Simulation summary

When the etch step (*Si)SiI3 + I(g) → *Si• + SiI4(g) (I• breaking the last Si-Si back bond; once the site has reacted with 2 HI) on Si(111), with one H on each top Si atom (1.15 nm² cell) is calculated with HSE06-D3(BJ)//r²SCAN+rVV10 (remark: not checked against measurements; other bonds change too; the path was followed in a higher electronic state), the desorption energy of the gaseous product is 0.75 eV.
We ran HSE06-D3(BJ)//r²SCAN+rVV10 on the etch step (*O)3Si(OH) + H2O(g) + H2O(g) → (*O)2Si(OH)2 + *OH + H2O(g) (H2O breaking the Si-O back bond, with a second H2O as the proton's relay) on α-cristobalite SiO2(101) at 4.9 NH2/nm² (in-plane cell area of 1.63 nm²) (remark: not checked against measurements; a better way to the gas may need less; the surface is metastable, as it has a lower form) and found that its desorption energy of the gaseous product is 0.33 eV.